DFT results

- bare TiN(100), reaction 2 PC4H10O3* → PC4H10O2* + PC4H9O3* + HO* at a full inhibitor layer of butylphosphonic acid (bound by BuPO3H2 → PC4H10O3* + ½ H2; 5.6 per nm²), 1.78 nm² cell: transition-state theory on optB88-vdW//r2SCAN+rVV10 (remark: r2SCAN+rVV10 missed its lab check on layers' densities and losses; other bonds change too; the products may lie far above their lowest places; with estimated vibrations) log10 of the reverse rate constant in s⁻¹ (250 °C) 11.8